First-principles data

rhombohedral HgPbSTe (space group R3m) | PBEsol | density 7.581 g/cm³ | mean distance to the nearest neighbour 2.723 Å | lattice constant a 4.797 Å | lattice constant c 18.71 Å | mean distance from the Pb site to its 4 nearest neighbours 2.849 Å
L12 ScPt3 (space group Pm-3m) | PBEsol | density 16.95 g/cm³ | mean distance to the nearest neighbour 2.795 Å | lattice constant a 3.953 Å | mean distance from the Sc site to its 12 nearest neighbours 2.795 Å [measured: a = 3.958 Å (ordered Cu3Au type)]
hexagonal La₂O₃, -0.75% (101̄0) biaxial strain | PBEsol (remark: doubtful) | mean electron mass 1.26 electron masses
3R-MoS₂ (space group R3m) | PET-MAD-S 1.6+D3(BJ) (machine-learned potential) | lowest optical phonon at the zone centre (negative if imaginary) 261.5 cm⁻¹
CuAu-I ordered InGaAs₂ (space group P4̄m2), ε_biax = +1.5% in the (001) plane, all other strains zero | PBE | lowest optical phonon at the zone centre (negative if imaginary) 62.31 cm⁻¹
Na6SnWO8 (space group P2), +2.4% biaxial strain in the (001) plane | PBEsol (remark: doubtful) | hole mass (harmonic mean over directions) 2.604 m_e
Sr2AuGaO4 (space group P4/mmm) | PBE | energy of formation -1.70 eV per atom
trigonal AlBN₂ (space group P3m1) | GW (G0W0 from PBE) | calculated band gap 5.35 eV
monoclinic HfSiC₂ (space group Pm) | r2SCAN (remark: doubtful) | energy of formation -0.29 eV per atom
monoclinic Sc₂Ga₃BN₆ (space group Cm), using the Sc₂Al₃BN₆ cell parameters | PBE | mean distance to the nearest neighbour 1.834 Å | mean distance from the Ga site to its 4 nearest neighbours 1.952 Å
rock-salt MgS (space group Fm3̄m), pressurized to 10 GPa | r2SCAN+D3(BJ)-ATM | mean electronic relative permittivity 4.978 | long-wavelength refractive index (mean over directions) 2.231 | birefringence (extraordinary less ordinary index) 0.000 [measured: MgS (B1, Fm-3m) at ambient pressure: refractive index = 2.271 (at 589 nm); MgS (rock-salt, Fm-3m) at ambient pressure: electronic permittivity = 5.11]
orthorhombic Ru₃Ir₅ (space group Amm2) | LAK (remark: doubtful: the k-mesh, or the interpolation on it, may be too coarse) | density of states within about 0.2 eV of the Fermi level 0.931 states/eV per atom
γ-Ge₃N₄ (space group Fd3̄m), -1.5% (001) biaxial strain | AM05 | calculated band gap 1.97 eV
cubic NbP (space group Fm3̄m) | PBEsol | energy of formation -0.70 eV per atom
orthorhombic NbW (space group Cmmm), pressurized to 12 GPa | PBE | longest distance from Nb to its first shell of neighbours 2.768 Å | change in volume -4.537 %
hcp Al, -0.5% (0001) biaxial strain | PBEsol | lattice constant a 2.813 Å | lattice constant c 4.754 Å | density 2.750 g/cm³ | mean distance to the nearest neighbour 2.813 Å | shortest distance from Al to its first shell of neighbours 2.813 Å | longest distance from Al to its first shell of neighbours 2.879 Å [measured: unstrained Al (Fm-3m): density = 2.6989 g/cm³ (293 K, 99.996% purity)]